Simulation summary

r2SCAN run on amorphous In-Ga-Zn oxide (In:Ga:Zn = 1:1:2), O atom (bonded to 2 In and 2 Zn; to 1 In and 2 Zn without the defect; 3.56 Å from the defect) at an O vacancy holding one H (charge -1; as H on metal; the missing O was bonded to 1 In, 1 Ga and 2 Zn; nearest metals Zn at 2.0 Å, Ga at 2.0 Å, In at 2.1 Å, Zn at 2.3 Å and Zn at 3.4 Å) (remark: not checked against measurements; a learned potential made the glass; it may ionize in a larger cell; metals trap two of the electrons, and in HSE06 such forms are almost never as stable as charge +1; without the cell's charged background, about 0.2 eV higher per unit of positive charge; with the core hole its sign may differ) finished: initial-state ΔBE(O 1s) vs. the O mean in the defect-free film = -0.67 eV, O 1s binding energy shift without final-state effects, relative to the same atom in the absence of the defect = -0.50 eV
r2SCAN run on amorphous In2O3, O atom (bonded to 3 In; 3.41 Å from the defect) at an O vacancy holding one H (charge +1; as H on metal; the missing O was bonded to 4 In; nearest metals In at 2.0 Å, In at 2.1 Å, In at 2.4 Å, In at 2.4 Å and In at 3.7 Å) (remark: not checked against measurements; a learned potential made the glass; without the cell's charged background, about 0.2 eV higher per unit of positive charge; with the core hole its sign may differ) finished: initial-state ΔBE(O 1s) vs. the O mean in the defect-free film = -0.29 eV, O 1s binding energy shift without final-state effects, relative to the same atom in the absence of the defect = 0.03 eV
r2SCAN run on low-density amorphous InGaZnO4 (4.75 g/cm³), O atom (bonded to 2 In, 1 Ga and 1 Zn; 3.09 Å from the defect) at an O vacancy holding one H (charge +1; as H on metal; the missing O was bonded to 2 In and 1 Ga; nearest metals Ga at 1.8 Å, In at 2.3 Å, In at 2.7 Å, Zn at 3.2 Å and In at 3.5 Å) (remark: not checked against measurements; a learned potential made the glass; without the cell's charged background, about 0.2 eV higher per unit of positive charge; with the core hole its sign may differ) finished: initial-state ΔBE(O 1s) vs. the O mean in the defect-free film = 0.10 eV, O 1s binding energy shift without final-state effects, relative to the same atom in the absence of the defect = 0.13 eV
r2SCAN run on amorphous In-Ga-Zn oxide (In:Ga:Zn = 2:1:3), O atom (bonded to 3 In and 1 Ga; 3.94 Å from the defect) at an O vacancy holding one H (charge -1; as H on metal; the missing O was bonded to 2 In and 1 Zn; nearest metals Zn at 1.8 Å, In at 2.1 Å, In at 2.3 Å, In at 3.3 Å and In at 3.4 Å) (remark: not checked against measurements; a learned potential made the glass; metals trap two of the electrons, and in HSE06 such forms are almost never as stable as charge +1; includes a lasting rearrangement of the glass; without the cell's charged background, about 0.2 eV higher per unit of positive charge; with the core hole its sign may differ) finished: initial-state ΔBE(O 1s) vs. the O mean in the defect-free film = -0.17 eV, O 1s binding energy shift without final-state effects, relative to the same atom in the absence of the defect = 0.05 eV
r2SCAN run on Ga2O3 (amorphous), O atom (bonded to 3 Ga; 2.24 Å from the defect) at an O vacancy holding two H (charge 0; as two H on metals; the missing O was bonded to 3 Ga; nearest metals Ga at 1.7 Å, Ga at 1.9 Å, Ga at 2.1 Å, Ga at 2.9 Å and Ga at 3.2 Å) (remark: not checked against measurements; a learned potential made the glass; with the core hole its sign may differ) finished: initial-state ΔBE(O 1s) vs. the O mean in the defect-free film = 0.18 eV, O 1s binding energy shift without final-state effects, relative to the same atom in the absence of the defect = -0.23 eV
r2SCAN run on a-InGaZnO (In:Ga:Zn = 2:1:1), O atom (bonded to 2 In and 1 Ga; 3.59 Å from the defect) at interstitial H (charge -1; as a hydroxyl; nearest metals Ga at 2.4 Å, Ga at 2.7 Å, In at 2.7 Å, Ga at 2.8 Å and Ga at 3.1 Å) (remark: not checked against measurements; a learned potential made the glass; the structure isn't a minimum in HSE06; it may ionize in a larger cell; metals trap two of the electrons, and in HSE06 such forms are almost never as stable as charge +1; without the cell's charged background, about 0.2 eV higher per unit of positive charge; with the core hole its sign may differ) finished: initial-state ΔBE(O 1s) vs. the O mean in the defect-free film = 0.36 eV, O 1s binding energy shift without final-state effects, relative to the same atom in the absence of the defect = 0.40 eV
r2SCAN run on a-InGaZnO (In:Ga:Zn = 2:3:1), O atom (bonded to 3 In and 1 Ga; 3.78 Å from the defect) at interstitial H (charge -1; as H on metal; nearest metals In at 1.8 Å, In at 2.1 Å, Ga at 2.9 Å, In at 3.0 Å and Ga at 3.4 Å) (remark: not checked against measurements; a learned potential made the glass; usually not the lowest form at this charge; without the cell's charged background, about 0.2 eV higher per unit of positive charge; with the core hole its sign may differ) finished: initial-state ΔBE(O 1s) vs. the O mean in the defect-free film = 0.33 eV, O 1s binding energy shift without final-state effects, relative to the same atom in the absence of the defect = -0.24 eV
r2SCAN run on a-Ga-Zn-O (cation ratio Ga:Zn = 1:1), O atom (of a hydroxyl; neighbours Ga at 1.83 Å (which has 4 O), Zn at 2.00 Å (4 O); H at 1.035 Å; 1.04 Å from the defect) at interstitial H (charge +1; as a hydroxyl; nearest metals Ga at 2.3 Å, Zn at 2.3 Å, Ga at 2.4 Å, Ga at 2.6 Å and Zn at 2.8 Å) (remark: not checked against measurements; a learned potential made the glass; without the cell's charged background, about 0.2 eV higher per unit of positive charge; with the core hole its sign may differ) finished: initial-state ΔBE(O 1s) vs. the O mean in the defect-free film = 0.51 eV, O 1s binding energy shift without final-state effects, relative to the same atom in the absence of the defect = 1.28 eV
r2SCAN run on a-Ga-Zn-O (cation ratio Ga:Zn = 5:1), O atom (bonded to 3 Ga; 2.72 Å from the defect) at an O vacancy (charge 0; the missing O was bonded to 3 Ga; nearest metals Ga at 1.4 Å, Ga at 1.5 Å, Ga at 2.1 Å, Ga at 3.2 Å and Ga at 3.3 Å) (remark: not checked against measurements; a learned potential made the glass; with the core hole its sign may differ) finished: initial-state ΔBE(O 1s) vs. the O mean in the defect-free film = 0.39 eV, O 1s binding energy shift without final-state effects, relative to the same atom in the absence of the defect = 0.38 eV
r2SCAN run on amorphous In-Ga-Zn oxide (In:Ga:Zn = 4:1:1), O atom (neighbours Ga at 1.90 Å (which has 4 O), In at 2.23 Å (5 O), In at 2.26 Å (6 O), In at 2.28 Å (6 O); 3.59 Å from the defect) at an O vacancy holding one H (charge -1; as H on metal; the missing O was bonded to 1 In and 2 Ga; nearest metals Zn at 1.7 Å, In at 1.8 Å, In at 2.3 Å, In at 2.4 Å and Ga at 3.5 Å) (remark: not checked against measurements; a learned potential made the glass; metals trap two of the electrons, and in HSE06 such forms are almost never as stable as charge +1; without the cell's charged background, about 0.2 eV higher per unit of positive charge; with the core hole its sign may differ) finished: initial-state ΔBE(O 1s) vs. the O mean in the defect-free film = -0.21 eV, O 1s binding energy shift without final-state effects, relative to the same atom in the absence of the defect = -0.41 eV
r2SCAN run on a-In-Zn-O (cation ratio In:Zn = 1:3), O atom (bonded to 1 In and 3 Zn; 3.40 Å from the defect) at an O vacancy holding one H (charge +1; as H on metal; the missing O was bonded to 1 In and 3 Zn; nearest metals Zn at 1.9 Å, Zn at 2.0 Å, In at 2.3 Å, Zn at 2.4 Å and Zn at 3.1 Å) (remark: not checked against measurements; a learned potential made the glass; without the cell's charged background, about 0.2 eV higher per unit of positive charge; with the core hole its sign may differ) finished: initial-state ΔBE(O 1s) vs. the O mean in the defect-free film = 0.08 eV, O 1s binding energy shift without final-state effects, relative to the same atom in the absence of the defect = 0.06 eV
r2SCAN run on amorphous In-Ga-Zn oxide (In:Ga:Zn = 4:2:3), O atom (bonded to 3 In; 2.86 Å from the defect) at an O vacancy holding one H (charge +1; as H on metal; the missing O was bonded to 3 In; nearest metals In at 2.1 Å, In at 2.2 Å, In at 2.4 Å, In at 3.1 Å and In at 3.2 Å) (remark: not checked against measurements; a learned potential made the glass; without the cell's charged background, about 0.2 eV higher per unit of positive charge; with the core hole its sign may differ) finished: initial-state ΔBE(O 1s) vs. the O mean in the defect-free film = -0.15 eV, O 1s binding energy shift without final-state effects, relative to the same atom in the absence of the defect = 0.18 eV